Simulation summary

Ca4 Fe2 K1 O11 Sb1 Ti1 (space group No. 4) by r2SCAN, with faces that a learned potential relaxed and DFT didn't → formation energy of a 5 nm particle, from slabs that a learned potential relaxed and DFT didn't -2.514 eV per atom
In1 K1 Sb4 Ta3 (space group No. 191) by r2SCAN, with faces that a learned potential relaxed and DFT didn't → formation energy of a 5 nm particle, from slabs that a learned potential relaxed and DFT didn't -0.073 eV per atom